DFT results

We ran r2SCAN+rVV10 on wurtzite Ga0.75Sc0.25N with 8.33% La on the cation sublattice (stress-free, one quasi-random Ga32Sc12La4N48 cell) (remark: not checked against measurements) and found that its unit-cell edge length a is 3.340 angstrom and its c-axis lattice parameter is 5.245 angstrom. When CH3N adsorbed on the Mo(321) surface is calculated with optB88-vdW//rev-vdW-DF2 (remark: the same calculation in rev-vdW-DF2 missed its lab check), the formation energy relative to CH4(g), NH3(g) and H2(g) is -0.58 eV. We ran DFT-r2SCAN on V_O in a-In-Ga-Zn-O (In:Ga:Zn = 2:1:1) (171-atom sample no. 3, Fermi level at the conduction band minimum, against ½O2) (remark: a learned potential made the glass; not checked against measurements) and found that its lowest defect formation energy over all sites, charge state +2 is 1.63 eV and its lowest defect formation energy over all sites, charge state 0 is 2.63 eV. When substitutional Sr on the Ga site in wurtzite GaN (net spin 1 μB at charge 0 and 0 μB at charge -1) is calculated with HISS (remark: such barriers missed their lab check, and real ones can be far lower), the classical electron capture barrier at charge 0 from the configuration coordinate diagram is 1.58 eV, the Marcus-theory energy barrier to electron capture, initial charge 0 is 1.62 eV and the hole capture barrier from Marcus theory (initial charge state -1) is 0.05 eV. We ran TASK on a Si dangling bond (backed by two Si and one Ge) near the interface of HfO2/SiO2 on Si0.5Ge0.5(001) strained to Si (0.6 Å into the Si0.5Ge0.5 from interface 4, the lower (001) face of Si0.5Ge0.5 against SiO2) (remark: one site in one model; one charge is only metastable; the same calculation in HSE06 failed its lab check on Si and SiC) and found that its thermodynamic charge transition level ε(+1/0) referenced to the Si0.5Ge0.5 valence band maximum is -0.55 eV. When the F-vacancy pair (F_O–V_O) in α-Al2O3 in R-3c, rhombohedral (charge +1) is calculated with DFT-r2SCAN (remark: such values missed their lab check), the initial-state O 1s ΔBE referenced to the defect-free host (1 atom, distance to defect center 2.3 Å, algebraic minimum over 2 nonequivalent sites at that distance) is 0.60 eV, the initial-state O 1s core-level shift (CLS, binding-energy scale) from pristine bulk for one atom in the shell 2.3 Å from the defect center, higher in value of the shell's 2 site classes is 0.67 eV, the initial-state O 1s core-level binding energy shift relative to the pristine crystal for an atom 2.9 Å from the defect center is 0.57 eV, the initial-state O 1s core-level binding energy shift relative to the pristine crystal, averaged over 2 atoms at 3.5 Å from the defect center (lower value of 2 inequivalent site types at that distance) is 0.47 eV, the initial-state O 1s core-level shift (CLS, binding-energy scale) from pristine bulk for one atom in the shell 3.5 Å from the defect center, higher in value of the shell's 2 site classes is 0.61 eV and the initial-state O 1s core-level binding energy shift relative to the pristine crystal for an atom 3.6 Å from the defect center is 0.56 eV. When the reaction O-H* + O-TiCl3* → (O)2TiCl2* + HCl (later ligand exchange; following O-H* + TiCl4 → O-TiCl3* + HCl; the grafted Ti is bonded to one O and one OH of the surface) on hydroxylated anatase TiO2(001) surface with a terminal OH density of 4.7 nm⁻² (1.28 nm² cell) is calculated with r2SCAN+rVV10 (remark: not checked against measurements), the reaction energy to the separated products is 0.46 eV, the ΔE_rxn (adsorbed products, before desorption) is 0.21 eV and the energy of desorption of the gaseous product is 0.25 eV. We ran PBEsol on r2SCAN+rVV10 geometries on a free-standing (001) film of 6 cation layers cut from tetragonal (P42/nmc) Hf0.5Zr0.5O2 (indexed on a 3.6 × 3.6 × 5.2 Å cell, Hf and Zr in alternate planes, with 1 NH3 taken up on each face per 26 Å² cell) (remark: not checked against measurements; the film left that phase as it relaxed, and what it became depends on the search) and found that its surface excess energy per unit area relative to the parent crystal and gaseous NH3 at 0 K, averaged over both sides is 0.440 J m-2, its energy above the monoclinic bulk (space group P21/c), with NH3 referenced to the free molecule at 0 K is 224.0 meV per cation and its energy of adsorption on the initially bare film, per NH3 (negative when energetically favoured) is -1.527 eV. We ran DD-PBE0 on HSE06 geometries on substitutional C on the N site in beta-Si3N4 (charge 0, spin 1/2, on the N site with 3 Si at a mean 1.73 Å, about C3h symmetry, nucleus: C with 3 Si at 1.81 Å, part of the defect and with the most spin) and found that its carbon-13 contact hyperfine coupling is 56.6 MHz, its ¹³C anisotropic hyperfine parameter b (A∥ = a + 2b) is 65.7 MHz and its Voronoi spin population of the atom is 0.730 electrons. When the bcc tungsten Σ17(334)[1-10] symmetrical tilt grain boundary is calculated with DFT-PBEsol (remark: the same calculation in r2SCAN missed its lab check), the GB energy is 2.512 J m-2. When cleavage through a sheet of Sb on Co sites in the (0001) plane of Co in P6_3/mmc, hexagonal (4.78 Sb per nm² or 1 per 4 primitive cells of the plane, neutral cell, cut between atomic planes 1.98 Å apart) is calculated with DFT-PBEsol, the decohesion energy without relaxation at a separation of 2.2 Å beyond the equilibrium interplanar spacing is 3.718 J m-2 and the unrelaxed cleavage energy at full separation is 3.967 J m-2. We ran DFT-PBEsol on Ti-doped m-ZrO2 (P21/c), 9.38 cat% Ti (stress-free, one quasi-random Zr29Ti3O64 cell) (remark: not checked against measurements) and found that its shortest cell edge in the pseudocubic setting is 5.099 angstrom, its length of the middle pseudocubic axis is 5.181 angstrom and its longest edge of the pseudocubic cell is 5.283 angstrom. When phenol adsorbed on α-cristobalite SiO2(101) with 4.9 single silanols per nm² (coverage 0.61 per nm², intact) is calculated with RPBE-D3//r2SCAN+rVV10 (remark: the same calculation in r2SCAN+rVV10 missed its lab check), the adsorption energy (negative if bound) is -0.78 eV. When wurtzite ZnO with 50% Mg on the cation sublattice ((0001) film at 0% biaxial strain, one quasi-random Zn24Mg24O48 cell) is calculated with r2SCAN+rVV10 (remark: not checked against measurements), the stiffened longitudinal acoustic velocity along c is 7.08 km/s. When the reaction cyclo[C(CH2CH3)(SiH)CHCHCHCH]* → cyclo[C(CH2CH3)(Si)CHCHCHCH]* + H* on Ni/Si-terminated NiSi(010) (axes b < a < c) is calculated with RPBE//rev-vdW-DF2 (remark: not checked against measurements), the ΔE_rxn (species adsorbed separately) is 0.02 eV. When layered hexagonal (held flat) GaN with B on 4.17% of the cation sites (clamped to the wurtzite phase's (0001) plane at -3% biaxial strain, one quasi-random Ga46B2N48 cell) is calculated with r2SCAN+rVV10 (remark: not checked against measurements), the total energy difference with respect to the wurtzite-phase film is 645.8 meV per formula unit.